DFT results

Cs2CuIrCl6 in Fm-3m was studied in GGA-PBEsol (remark: doubtful: the gap is so narrow that the bands may be inverted), where its electron effective mass equals 0.37 electron masses. Within LDA, trigonal ordered Ta0.375Nb0.625N in P3m1 is found to have a density of states within about 0.4 eV of the Fermi level of 0.137 states/eV per atom. Within HSE, rhombohedral KNbO3 in R3m (+1.5% shear strain between [11-20] and [1-100]) is found to have an electron effective mass of 0.74 electron masses. Within rVV10, rhombohedral ordered GeS0.5Se0.5 in R3m is found to have a bulk modulus of 33 GPa. orthorhombic C7H13Cl2N in P212121 (at 0.5 GPa) was studied in PET-OMAD-S+D3(BJ) (machine-learned potential) (remark: without LO-TO splitting), where its highest zone-center phonon equals 3046 cm⁻¹. Within GGA-PBEsol, Cr2VNb2N5 in P1 (P1 order) (remark: doubtful) is found to have a formation energy of -0.90 eV per atom. tetragonal Cl5MnNa3 in I4/mcm was studied in r2SCAN+rVV10, where its largest spin moment on one atom equals 4.370 μB. HfRhIn5 in P4/mmm was studied in HSEsol, where its density of states within about 0.2 eV of the Fermi level equals 0.303 states/eV per atom. Within BEEF-vdW, trigonal MoS4Se2Ta2 in P3m1 is found to have a computed band gap of 0.00 eV. Within r²SCAN, orthorhombic AgGaSTe in Ima2 (at 4.5 GPa) is found to have a computed band gap of 0.76 eV. C2H6N4Se2 in P21/c (at 1.5 GPa) was studied in r2SCAN+D3(BJ) (remark: without LO-TO splitting), where its highest zone-center phonon equals 3390 cm⁻¹. Within GGA-PBEsol, K3Ca2F7 in I4/mmm is found to have a median energy of the optical transitions of 13.45 eV. Pb2HfTiO6 in P4/mmm was studied in TASK (remark: doubtful), where its electron effective mass equals 0.85 electron masses. Within PBEsol+SOC, CoNiCu in P4/nmm is found to have a density of states within about 0.2 eV of the Fermi level of 0.912 states/eV per atom, a largest spin moment on one atom of 1.660 μB and a largest orbital moment on one atom, in size of 0.076 μB. Within PET-OMat-S (machine-learned potential), Li3Hg2In3Se8 in P-4 (remark: without LO-TO splitting) is found to have a highest zone-center phonon of 321 cm⁻¹. rhombohedral Al2Au2C3 in R3m (at 4.5 GPa) was studied in GGA-PBEsol (remark: doubtful: the average over energy may be far from the value at the Fermi level itself, and can even change the other way), where its density of states within about 0.2 eV of the Fermi level equals 0.413 states/eV per atom.